{"formula": "wurtzite AlN", "sg": "P63mc", "case": "O on N's site next to Ti on Al's site, charge -1, spin 3/2, about C1 symmetry, nucleus: Ti with 3 N at 2.06 to 2.21 Å and 1 O at 2.16 Å, part of the defect and with the most spin", "xc": "DD-PBE0 on HSE06 geometries", "remark": "transition-metal guests' couplings missed their lab check; the orbital term is left out, and may be large", "dipolar hyperfine constant T for ⁴⁷Ti (A∥ = a_iso + 2T) [MHz]": -2.05}